compound	symmetry	system	functional	remark	result
SiH<sub>3</sub>(NiPr<sub>2</sub>)/Si<sub>0.5</sub>Ge<sub>0.5</sub>(100) with OH bonded to the dimer Si and H bonded to the dimer Ge, alternating from side to side along the row	-	undissociated, 0.82 molecules/nm²	r2SCAN+rVV10	one random arrangement of the alloy	deformation energy of the surface 0.22 eV; deformation energy of the adsorbate 0.12 eV; interaction energy of the deformed adsorbate and surface -1.06 eV; nonlocal dispersion term of the adsorption energy -0.46 eV
amorphous In-Ga-O with In:Ga = 3:1	-	Ga atom (neighbours O at 1.86, 1.98, 1.98, 1.98 and 2.03 Å; nearest metal In at 2.83 Å), defect-free, melt-quenched sample 7	r²SCAN	not checked against measurements; a learned potential made the glass	initial-state Ga 1s binding-energy shift (relative to its element's mean in the defect-free film) 0.26 eV
B-niobium(V) oxide	C2/c	Au substituting for Nb (Au<sub>Nb</sub>)	DD-RSH-CAM	spin-orbit coupling matters here, and is left out; less sure for a partly filled d or f shell	transition level above valence band (+2/0) 2.01 eV; transition level below conduction band (+2/0) 2.81 eV; transition level above valence band (0/-2) 2.20 eV; transition level below conduction band (0/-2) 2.62 eV; transition level above valence band (-2/-3) 3.16 eV; transition level below conduction band (-2/-3) 1.66 eV
adsorbate-free TiC(100)	-	ordered monolayer of the thiol C10H5F17S (R-SH → RS* + ½ H2, R = 1H,1H,2H,2H-perfluorodecyl), 2.68 × 10¹⁴ molecules/cm², 1 per cell	optB88-vdW on rev-vdW-DF2 geometries	this kind of calculation missed its lab check; such changes were mostly too negative; noisy by about 0.05 eV	change in work function on coating -0.12 eV
Mo(110)/w-Al<sub>0.67</sub>Sc<sub>0.33</sub>N(0001)/Mo(110) capacitor in short circuit	-	8 cation planes thick, ordered alloy with zigzag chains of the rarer cation, at -2% biaxial strain, bcc Mo strained to fit the film, abrupt single-domain model, planes counted from the interface that the polarization points away from	r2SCAN+rVV10	not checked against measurements; the electrode is strained by up to 6.3%	mean cation Bader charge in cation plane 1 2.18 e; mean cation Bader charge in cation plane 2 2.22 e; mean cation Bader charge in cation plane 3 2.22 e; mean cation Bader charge in cation plane 4 2.22 e; mean cation Bader charge in cation plane 5 2.22 e; mean cation Bader charge in cation plane 6 2.22 e
near-interface V_N, Si<sub>3</sub>N<sub>4</sub> on the polar faces of GaN	-	depth 2.2 Å in a-Si<sub>3</sub>N<sub>4</sub> from interface 2 with the N face (000-1) of GaN, site with 3 Si neighbours, E<sub>F</sub> = E<sub>V</sub>(GaN), referenced to isolated N<sub>2</sub> molecules	HSE06	one site in one model; not checked against measurements	formation energy (charge 0) 2.19 eV; formation energy (charge -1) 6.09 eV
Hdmap adsorbed on Al-terminated Ni2Al3(10-11)	-	Hdmap: 1-dimethylamino-2-propanol	rev-vdW-DF2	this method missed its lab check	adsorption energy (negative if bound) -1.35 eV; formation energy (against CH4(g), H2O(g), NH3(g) and H2(g)) 3.17 eV
O vacancy with 2 added H atoms near the monoclinic HfO<sub>2</sub>(001)/amorphous SiO<sub>2</sub> interface	-	at a depth of 0.2 Å in monoclinic HfO<sub>2</sub> from interface 1	HISS	one site in one model; the same calculation in HSE06 missed its lab check	transition level above valence band of monoclinic HfO2 (0/-2) 5.83 eV
amorphous Ga-Zn-O with Ga:Zn = 2:1	-	O atom (bonded to 2 Ga and 1 Zn at 1.82 to 1.90 Å), defect-free, melt-quenched sample 8	r²SCAN	such values missed their lab check; a learned potential made the glass	quadrupole coupling C_Q of ¹⁷O 5.52 MHz; field-gradient asymmetry η 0.31
amorphous Ga-Zn-O with Ga:Zn = 1:5	-	Zn atom (bonded to 4 O at 1.91 to 2.28 Å), defect-free, melt-quenched sample 6	HSE06 on r2SCAN geometries	such values missed their lab check; a learned potential made the glass	quadrupole coupling C_Q of ⁶⁷Zn 30.6 MHz
amorphous phase of In-Ga-Zn-O with 2:1:2 cation stoichiometry	-	In atom (bonded to 5 O at 2.14 to 2.25 Å), defect-free, melt-quenched sample 7	r²SCAN	such values missed their lab check, which had only other elements; a learned potential made the glass	quadrupole coupling C_Q of ¹¹⁵In 253 MHz; field-gradient asymmetry η 0.08
the reaction BBr2* → BBr* + Br* on Mo(111)	-	-	optB88-vdW//rev-vdW-DF2	the same calculation in rev-vdW-DF2 missed its lab check; no saddle was found on the path; a reactant or product has no intact minimum; further bonds break past the saddle	energy of the proposed path's top above the adsorbed reactant 0.00 eV
theta-aluminum oxide	C2/m	Co hopping between interstitial positions, path: the lowest for long-range travel along one line, charge 0	PBEsol	a rival form or path lies close; the supercell may bias an open shell's anisotropy; not checked against measurements	lowest principal value of the saddle's elastic dipole less the ground state's orientation average (positive if it expands the crystal) -2.6 eV; middle principal value of the saddle's elastic dipole less the ground state's orientation average (positive if it expands the crystal) -2.0 eV; highest principal value of the saddle's elastic dipole less the ground state's orientation average (positive if it expands the crystal) 6.3 eV
amorphous HfO<sub>2</sub> with 6.7 F atoms/nm²	-	surface Hf atom (bonded to 6 O, and to Cl of the adsorbate; 4.0 Å below the adsorbate-free surface's top heavy atom) beside intact adsorbed Cl2, θ = 0.84 nm⁻²	HSE06 ΔSCF on r2SCAN+rVV10 geometries	its lab check passed, but had no case like this; one small patch, and a learned potential made the glass; the surface is metastable, as it has a lower form; less sure for a transition metal in a compound	core-level Hf 4f7/2 binding-energy shift (relative to the substrate's own line) -0.01 eV
amorphous In-Ga-Zn oxide (In:Ga:Zn = 1:4:1)	-	O atom (bonded to 1 In and 3 Ga; 3.75 Å from the defect) at interstitial H (charge -1; as a hydroxyl; nearest metals Ga at 2.4 Å, Ga at 2.7 Å, In at 2.8 Å, In at 3.0 Å and Ga at 3.1 Å)	LAK on r2SCAN geometries	such values missed their lab check; a learned potential made the glass; metals trap two of the electrons, and in HSE06 such forms are almost never as stable as charge +1	quadrupole coupling C_Q of ¹⁷O 3.38 MHz
TiO<sub>2</sub>:Gd,H (rutile, 1 Gd_Ti + 1 H_i in 16 f.u.)	-	minimum-energy configuration among those examined, no residual stress, sp. gr. P1, rutile parent-cell axes (a ≤ b)	r2SCAN+rVV10	not checked against measurements; the rutile cell can't hold a distortion that may lower it; undoped rutile TiO2 comes out much too soft; includes local shifts around the defects	mean polar displacement of Ti along a 0.011 Å; mean polar displacement of Ti along b 0.024 Å; mean polar displacement of Ti along c 0.029 Å